According to GGA-PBEsol, a neutral N interstitial in PdAu3Cu2In3 (space group P-62m) (27-atom cell, from the pure elements) has a formation energy E<sub>f</sub> of 2.21 eV.

According to WC, Y<sub>2</sub>FeZnC (space group P4/mmm, tetragonal) has an electronic DOS in a window of about ±0.4 eV centered on the Fermi energy of 0.507 states/eV per atom.

At the SOGGA11 level, SrCa3Pt2Pd (space group R3m) shows an average volume per atom of 26.8 Å^3/atom.

At the HSE06 level, the (11-20) surface of SrAlSiH (space group P3m1) (4.2 Å film) shows a conduction band minimum below the vacuum level of 2.96 eV.

At the LAK level, Ni8Zn3Hg3Ge2 (space group Amm2) shows a heat of formation of 0.21 eV atom⁻¹.

According to HSE06, a (100)-oriented NaAlSe<sub>2</sub> surface (space group I4/mcm, tetragonal) (d<sub>slab</sub> = 15.1 Å) has an average nearest-neighbor distance of 2.590 Å, a z<sub>max</sub> − z<sub>min</sub> of the slab's atomic positions of 14.24 Å and a minimum nearest-neighbour distance of 2.403 Å.

According to PET-OMAD-S (machine-learned potential), a neutral Hf-on-Mg antisite (13-fold site) in Mg2Hf2Pt3 (space group R3m) (28-atom cell, from the pure elements) has a formation energy E<sub>f</sub> of 0.32 eV.

According to HSE06, a (001)-oriented slab of Au<sub>3</sub>Ga<sub>2</sub>Al (~10 Å thick ({001} of the parent tetragonal lattice), outermost Au replaced by Ag) has an electronic DOS in a window of about ±0.2 eV centered on the Fermi energy of 0.168 states/eV per atom.

At the HSE06 level, the (110) surface of SnTe2 (space group Pa-3) (7.9 Å film) (remark: doubtful: this k-mesh is coarse for a metal) shows an ionization potential of 4.62 eV.

At the GGA-PBEsol level, chalcopyrite AgInSe2 (space group I-42d) shows a calculated E<sub>LUMO</sub> − E<sub>HOMO</sub> of 0.000 eV.

At the GGA-PBEsol level, a neutral Ni-on-Si antisite in BeNi2Si (space group P4/mmm) (32-atom cell, from the pure elements) shows a formation energy E<sub>f</sub> of 0.36 eV.

At the r²SCAN level, S substituting for O (site 2 of 4) in Na4GeO4 (space group P-1) (1 in 16) shows a calculated max. energy gap near E<sub>F</sub> of 3.310 eV and a calculated E<sub>LUMO</sub> − E<sub>HOMO</sub> of 3.310 eV.

At the MACE-MPA-0 (machine-learned potential) level, Co4Ga (space group I4/m) shows a heat of formation of -0.08 eV atom⁻¹.

At the MACE-MPA-0 (machine-learned potential) level, P substituting for As (9-fold site) in CaRh6As4 (space group P-6m2) (1 in 12) shows a ΔE<sub>sub</sub> of -0.77 eV.

At the HSE06 level, the (11-20) surface of CoPt3 (space group R-3m) (4.1 Å film) shows an electronic DOS in a window of about ±0.2 eV centered on the Fermi energy of 0.303 states/eV per atom, a spin polarization near E<sub>F</sub> of -20.94 % and a maximum spin magnetic moment on a single atom of 2.473 μB.

According to GGA-PBEsol, a (100)-oriented Mg<sub>2</sub>ZnO<sub>3</sub> surface (space group Cmc2<sub>1</sub>, orthorhombic) (d<sub>slab</sub> = 9.8 Å) has an E<sub>surf</sub> of 1.44 J/m².

According to BEEF-vdW, a (100)-oriented TiCoAl surface (space group I4mm, tetragonal) (d<sub>slab</sub> = 7.0 Å) has an electronic DOS in a window of about ±0.2 eV centered on the Fermi energy of 0.941 states/eV per atom.

According to HSE06+D3(BJ), a freestanding sheet of Hf<sub>3</sub>VS<sub>4</sub>Se<sub>4</sub> (space group Pm, monoclinic) (1L nanosheet) (remark: doubtful) has a calculated energy gap of 0.20 eV.

At the r2SCAN+D3(BJ) level, NbPtB (space group Cmcm, orthorhombic) shows an electronic DOS in a window of about ±0.4 eV centered on the Fermi energy of 0.374 states/eV per atom.

At the LDA level, Ag2MnAlS4 (space group I-4) shows a spin polarization near E<sub>F</sub> of 92.99 % and a maximum spin magnetic moment on a single atom of 4.166 μB.

At the HSE06 level, a (010)-oriented Ge<sub>3</sub>Se<sub>2</sub>Te surface (space group P2<sub>1</sub>/m, monoclinic) (d<sub>slab</sub> = 6.1 Å) shows an ionization potential of 4.90 eV.

According to mBEEF, a neutral F vacancy (next to 2 Cu) in CuHgF5 (space group P-1) (28-atom cell, from the pure elements) (remark: doubtful: it includes the strain energy of another functional's geometry) has a formation energy E<sub>f</sub> of 2.01 eV.

According to r²SCAN, As substituting for Sb (site 1 of 2) in Sc8SnSb5 (space group I-4) (1 in 10) has a ΔE<sub>sub</sub> of -0.61 eV.

According to GGA-PBEsol, a (010)-oriented Co<sub>3</sub>PdNi<sub>6</sub> surface (space group P2<sub>1</sub>/m, monoclinic) (d<sub>slab</sub> = 5.2 Å) has an average nearest-neighbor distance of 2.394 Å, a z<sub>max</sub> − z<sub>min</sub> of the slab's atomic positions of 3.871 Å and a minimum nearest-neighbour distance of 2.366 Å.